| compound | functional | remark | 0 K thermochemical limit for the reaction [eV] |
|---|---|---|---|
| gas-phase ion-pair dissociation e⁻ + SnCl<sub>4</sub>(PH<sub>3</sub>) → SnCl<sub>3</sub>(PH<sub>3</sub>)⁺ + Cl⁻ + e⁻ | B2GP-PLYP-D3(BJ)//ωB97X-D3(BJ) | not checked against measurements | 6.79 |
| the gas-phase dissociative ionization e⁻ + AsClBr2 → AsBr2 + Cl⁺ + 2 e⁻ | PBE0-D3(BJ)//ωB97X-D3(BJ) | not checked against measurements | 16.07 |